When an In atom (bonded to 6 O; to 5 O without the defect; 2.86 Å from the defect) at interstitial H (charge -1; as a hydroxyl; nearest metals Ga at 2.4 Å, Ga at 2.8 Å, Zn at 2.8 Å, In at 2.9 Å and In at 3.1 Å) in amorphous In-Ga-Zn oxide (In:Ga:Zn = 2:3:1) is calculated with r2SCAN (remark: not checked against measurements; a learned potential made the glass; it may ionize in a larger cell; metals trap two of the electrons, and in HSE06 such forms are almost never as stable as charge +1; includes a lasting rearrangement of the glass; without the cell's charged background, about 0.2 eV higher per unit of positive charge; with the core hole its sign may differ), the initial-state In 1s binding-energy shift (relative to its element's mean in the defect-free film) is 0.01 eV and the initial-state In 1s binding-energy shift (relative to the same atom without the defect) is -0.16 eV. When an In atom (bonded to 5 O; to 6 O without the defect; 3.75 Å from the defect) at interstitial H (charge -1; as a hydroxyl; nearest metals In at 2.7 Å, In at 2.7 Å, In at 2.9 Å, In at 3.3 Å and In at 3.3 Å) in amorphous In-Zn oxide (In:Zn = 5:1) is calculated with r2SCAN (remark: not checked against measurements; a learned potential made the glass; metals trap two of the electrons, and in HSE06 such forms are almost never as stable as charge +1; includes a lasting rearrangement of the glass; without the cell's charged background, about 0.2 eV higher per unit of positive charge; with the core hole its sign may differ), the initial-state In 1s binding-energy shift (relative to its element's mean in the defect-free film) is -0.15 eV and the initial-state In 1s binding-energy shift (relative to the same atom without the defect) is 0.03 eV. When an In atom (with a share of the trapped electrons; neighbours O at 2.14, 2.20 and 2.38 Å; nearest metal In at 3.33 Å; 2.53 Å from the defect) at interstitial H (charge -1; as a hydroxyl; nearest metals Ga at 2.4 Å, In at 2.5 Å, In at 2.7 Å, In at 2.9 Å and In at 3.0 Å) in amorphous In-Ga oxide (In:Ga = 2:1) is calculated with r2SCAN (remark: not checked against measurements; a learned potential made the glass; the structure isn't a minimum in HSE06; it may ionize in a larger cell; metals trap two of the electrons, and in HSE06 such forms are almost never as stable as charge +1; without the cell's charged background, about 0.2 eV higher per unit of positive charge; with the core hole its sign may differ), the initial-state In 1s binding-energy shift (relative to its element's mean in the defect-free film) is -0.03 eV and the initial-state In 1s binding-energy shift (relative to the same atom without the defect) is -0.60 eV. When an In atom (neighbours O at 1.98, 2.05 and 2.06 Å; nearest metal Ga at 3.29 Å; 2.38 Å from the defect) at an O vacancy (charge +2; the missing O was bonded to 2 In and 2 Zn; nearest metals In at 2.4 Å, In at 2.4 Å, Zn at 2.6 Å, Zn at 3.4 Å and Zn at 3.5 Å) in amorphous indium gallium zinc oxide with an atomic ratio of In:Ga:Zn = 2:1:3 is calculated with r2SCAN (remark: not checked against measurements; a learned potential made the glass; without the cell's charged background, about 0.2 eV higher per unit of positive charge; with the core hole its sign may differ), the initial-state In 1s binding-energy shift (relative to its element's mean in the defect-free film) is 1.46 eV and the initial-state In 1s binding-energy shift (relative to the same atom without the defect) is 1.19 eV. We ran r2SCAN on an In atom (bonded to 5 O; 3.35 Å from the defect) at an O vacancy (charge 0; the missing O was bonded to 2 In and 1 Ga; nearest metals In at 1.4 Å, Ga at 1.8 Å, In at 2.9 Å, In at 3.3 Å and Zn at 3.5 Å) in amorphous indium gallium zinc oxide with an atomic ratio of In:Ga:Zn = 3:1:1 (remark: not checked against measurements; a learned potential made the glass; includes a lasting rearrangement of the glass; with the core hole its sign may differ) and found that its initial-state In 1s binding-energy shift (relative to its element's mean in the defect-free film) is 0.71 eV and its initial-state In 1s binding-energy shift (relative to the same atom without the defect) is 0.40 eV. When an In atom (neighbours O at 2.06, 2.12, 2.16, 2.29 and 2.38 Å; H at 1.87 Å; nearest metal In at 3.23 Å; 1.87 Å from the defect) at an O vacancy holding one H (charge +1; as H on metal; the missing O was bonded to 4 In; nearest metals In at 1.9 Å, In at 2.1 Å, In at 2.4 Å, In at 2.6 Å and In at 3.3 Å) in amorphous In-Zn oxide (In:Zn = 2:1) is calculated with r2SCAN (remark: not checked against measurements; a learned potential made the glass; without the cell's charged background, about 0.2 eV higher per unit of positive charge; with the core hole its sign may differ), the initial-state In 1s binding-energy shift (relative to its element's mean in the defect-free film) is -0.24 eV and the initial-state In 1s binding-energy shift (relative to the same atom without the defect) is 0.42 eV.